First-principles data

GaAuS2 in R-3m, No. 166, N_S defect, sublattice concentration 1/14 by r²SCAN-L -> calculated maximum gap around the Fermi energy 0.983 eV, calculated gap between the highest occupied and lowest unoccupied levels 0.000 eV
Gd3InO6 in Cmc21, neutral In-on-Gd antisite (site 1 of 2), 40-atom cell by DD-PBE0 -> calculated maximum gap around the Fermi energy 3.951 eV, calculated gap between the highest occupied and lowest unoccupied levels 3.951 eV, net spin magnetic moment per cell 77 μ_B, largest local magnetic moment (spin contribution) 6.929 μ_B
VCa3N3 in Cmcm, No. 63, Cr_V defect, sublattice concentration 1/4 by HSE06 -> calculated maximum gap around the Fermi energy 1.708 eV, calculated gap between the highest occupied and lowest unoccupied levels 1.708 eV, net spin magnetic moment per cell 1 μ_B, largest local magnetic moment (spin contribution) 0.864 μ_B
Al3Ga4P3As4 in R3m, No. 160 by HSE06 -> calculated maximum gap around the Fermi energy 1.987 eV, calculated gap between the highest occupied and lowest unoccupied levels 1.987 eV
Rb4RhO5 in I4, Cl substituting for O (site 1 of 2), 1 in 15 by PBEsol -> calculated maximum gap around the Fermi energy 0.296 eV, calculated gap between the highest occupied and lowest unoccupied levels 0.000 eV
rubidium magnesium trichloride in Pm-3m, No. 221, Sb_Mg defect, sublattice concentration 1/7 by HISS (remark: doubtful: the run may have ended in a false, metastable or unconverged electronic or spin state) -> calculated maximum gap around the Fermi energy 4.080 eV, calculated gap between the highest occupied and lowest unoccupied levels 0.000 eV, largest local magnetic moment (spin contribution) 0.458 μ_B
4H-zinc monosulfide, Be_Zn defect (site 1 of 2), sublattice concentration 1/16 by PBEsol -> calculated maximum gap around the Fermi energy 2.259 eV, calculated gap between the highest occupied and lowest unoccupied levels 2.259 eV [lab value: undoped ZnS (4H, P63mc): band gap = 3.85 eV]
Na2BiInSe4 in P2/m, neutral Na vacancy (site 2 of 2), 32-atom cell by r²SCAN+D3(BJ) (remark: doubtful: the moment doesn't fit the electron count, so bands are partly filled on this k-mesh) -> calculated maximum gap around the Fermi energy 0.967 eV, calculated gap between the highest occupied and lowest unoccupied levels 0.000 eV